Task: estimate the DFT (r2SCAN) result for ZrFe4P2 (P42/mnm, #136).
Answer: maximum on-site magnetic moment 2.47 μB, volume magnetization μ0M 1.22 T, magnitude of the spin polarisation P at the Fermi energy 45 % and energy of the lowest non-ferromagnetic order relative to the ferromagnetic state 37 meV per magnetic atom

Q: What does DFT (r2SCAN) give for a (110)-oriented surface of RuOs2O6 (Pbcn, #60)?
A: The E_surf is 1.77 J m-2.

Q: What does DFT (r2SCAN) give for Mg3ZnS4 (P-43m, #215)?
A: The calculated energy gap is 3.58 eV.

Task: estimate the DFT (r2SCAN) result for Ca7LaCo8N8 (I-4m2, #119).
Answer: ΔHf -0.72 eV atom⁻¹

Task: estimate the DFT (r2SCAN) result for Y2Fe4SnGe3 (Amm2, #38).
Answer: crystallographic density Dx 6.90 g/cm3, cohesive energy 4.57 eV atom⁻¹ and DOS at the Fermi level 0.456 per eV per atom

Q: What does DFT (r2SCAN) give for Hf3Ta3Bi2 (R32, #155)?
A: The shear modulus G is 23 GPa and the Young's modulus of elasticity is 65 GPa.

Task: estimate the DFT (r2SCAN) result for Y2Pt3Ge3 (Im-3m, #229).
Answer: crystallographic density Dx 10.29 g/cm3, cohesive energy 5.58 eV atom⁻¹ and DOS at the Fermi level 0.176 per eV per atom

Task: estimate the DFT (r2SCAN) result for a (100)-oriented surface of phosphorus(V) nitride (P21/c, #14).
Answer: E_surf 0.73 J m-2

Task: estimate the DFT (PBEsol) result for AuIn2Sn (P-3m1, #164).
Answer: crystallographic density Dx 9.14 g/cm3, energy relative to the most stable decomposition products 27 meV/atom and DOS at the Fermi level 0.37 per eV per atom

Q: What does r2SCAN+U give for CaNiScO4 (P21/c, #14)?
A: The volume is 11.5 Å³/atom.

Q: What does DFT (r2SCAN) give for Co2PtCu2 (P4/mmm)?
A: The crystallographic density Dx is 12.05 g/cm3, the energy relative to the most stable decomposition products is 35 meV/atom, the cohesive energy is 4.67 eV atom⁻¹ and the DOS at the Fermi level is 0.56 per eV per atom.

Q: What does hybrid DFT (HSE06) give for NaFeAlH6 (F-43m, #216)?
A: The calculated energy gap is 3.03 eV.

Q: What does DFT (r2SCAN) give for La2Cr2B3 (Pmma)?
A: The crystallographic density Dx is 5.16 g/cm3, the energy relative to the most stable decomposition products is 409 meV/atom, the cohesive energy is 4.72 eV atom⁻¹ and the DOS at the Fermi level is 0.37 per eV per atom.

Q: What does hybrid DFT (HSE06) give for YbBeCl4 (Pnna, #52)?
A: The volume is 22.5 Å³/atom.

Q: What does DFT (r2SCAN) give for BaCu2O3 (I41/amd, #141)?
A: The ΔHf is -1.46 eV atom⁻¹.

Task: estimate the r2SCAN+rVV10 result for In2SiS5 (C2) (no spin).
Answer: crystallographic density Dx 3.71 g/cm3 and cohesive energy 3.89 eV atom⁻¹

Q: What does DFT (r2SCAN) give for YScMnNiIr (I4/mmm, #139)?
A: The ΔHf is -0.48 eV atom⁻¹.

Task: estimate the r2SCAN+rVV10 result for V2MoS6 (P63/mmc, #194).
Answer: ΔHf -1.03 eV atom⁻¹

Task: estimate the HSEsol result for Rb2AgNbS4 (Fddd).
Answer: calculated smallest valence-to-conduction band separation at the same k-point 3.17 eV, calculated Eg^SOC 3.12 eV, crystallographic density Dx 3.56 g/cm3 and energy relative to the most stable decomposition products -8 meV/atom

Task: estimate the r2SCAN+rVV10 result for Ba3SnO (P63/mmc, #194).
Answer: ΔHf -1.65 eV atom⁻¹

Task: estimate the r2SCAN+rVV10 result for IrSbTe4 (P1).
Answer: crystallographic density Dx 8.03 g/cm3, energy relative to the most stable decomposition products 61 meV/atom, cohesive energy 3.59 eV atom⁻¹ and DOS at the Fermi level 0.12 per eV per atom

Q: What does r2SCAN+rVV10 give for Sr2BC5 (C2, #5)?
A: The compression modulus is 70 GPa.

Task: estimate the DFT (r2SCAN) result for LiAg6Ni4O12 (P2/m, #10).
Answer: maximum on-site magnetic moment 0.10 μB, volume magnetization μ0M 0.04 T, magnitude of the spin polarisation P at the Fermi energy 83 % and energy of the lowest non-ferromagnetic order relative to the ferromagnetic state 5 meV per magnetic atom

Task: estimate the r2SCAN+rVV10 result for Zn3O2Se (Cc).
Answer: calculated smallest valence-to-conduction band separation at the same k-point 0.93 eV